DFT results

Q: What does HSE06+D3(BJ) give for TiGeTe6 (C2/m, monoclinic)?
A: The mean electron mass is 0.24 electron masses.

Q: What does PBEsol give for a (110)-oriented La4YAu5 surface (P4/mmm, tetragonal) (film thickness 10.4 Å)?
A: The density of states within about 0.2 eV of the Fermi level is 0.921 states/eV per atom.